{"formula": "OH-terminated amorphous SiO₂ (4.1 OH nm⁻²)", "case": "tetrakis(tert-butoxo)hafnium adsorbed on a full inhibitor layer of butylphosphonic acid (bound by BuPO3H2 + OH* → PC4H10O3* + H2O; 3.4 per nm²), surface cell area 1.45 nm²", "xc": "transition-state theory on r2SCAN+rVV10", "remark": "not checked against measurements; crowded by its periodic images; one patch of a glass that a learned potential made; the slab has a lower form; with estimated vibrations", "Arrhenius parameter E_a of molecular desorption at 250 °C [eV]": 0.85, "log10(ν_des / s⁻¹) for desorption of the intact molecule at 250 °C": 20.8, "log10 of the molecular desorption rate constant in s⁻¹ at 150 °C": 10.7, "log10 of the molecular desorption rate constant in s⁻¹ at 250 °C": 12.7}